Q: What does DFT (r2SCAN) give for Si at infinite dilution in ScMn$_6$Sn$_6$ (No. 191) (remark: it replaces Sn)?
A: The enthalpy of solution at saturation is 0.58 eV and the ΔV is -12.2 Å³ per solute atom.

Q: What does DFT (r2SCAN) give for Te at infinite dilution in Er$_2$Ni$_2$Al (No. 71) (remark: it replaces Al)?
A: The enthalpy of solution at saturation is 1.09 eV and the ΔV is 6.6 Å³ per solute atom.

Q: What does r2SCAN+rVV10 give for Al at infinite dilution in Hf$_3$Te$_2$ (No. 139) (remark: it replaces Hf)?
A: The enthalpy of solution at saturation is 1.34 eV and the ΔV is -4.6 Å³ per solute atom.

Q: What does DFT (r2SCAN) give for a dilute Al solute in Pt7Cu (Fm-3m) (remark: it replaces Cu)?
A: The enthalpy of solution at saturation is 0.08 eV and the ΔV is 1.3 Å³ per solute atom.

Task: estimate the DFT (r2SCAN) result for Fe at infinite dilution in ordered TiGe$_{0.5}$Si$_{1.5}$ (No. 59) (remark: it replaces Si).
Answer: enthalpy of solution at saturation 1.10 eV, ΔV -0.1 Å³ per solute atom and magnetic moment of the solute atom 2.7 Bohr magnetons

Task: estimate the r2SCAN+rVV10 result for Cu at infinite dilution in Sb$_4$Te$_3$ (No. 166) (remark: it replaces Sb).
Answer: enthalpy of solution at saturation 0.14 eV and ΔV -16.5 Å³ per solute atom

Task: estimate the DFT (r2SCAN) result for Mn at infinite dilution in HfCrP (No. 62) (remark: it replaces Cr).
Answer: enthalpy of solution at saturation 0.20 eV, ΔV -0.7 Å³ per solute atom and magnetic moment of the solute atom 2.9 Bohr magnetons

Task: estimate the DFT (r2SCAN) result for Zr at infinite dilution in Sc$_3$CoGa$_5$ (No. 189) (remark: it replaces Sc).
Answer: enthalpy of solution at saturation -0.17 eV and ΔV -0.3 Å³ per solute atom